With PBE+D3(BJ), we obtain for a nanosheet of ZrSSe in P3m1 (5L) (remark: doubtful) an E_vac − E_VBM of 5.76 eV.
Calculations on the (100) surface of Mg3F2Br4 in I4/mmm (7.8 Å thick film) with GGA-PBE yield an E_vac − E_VBM of 7.34 eV.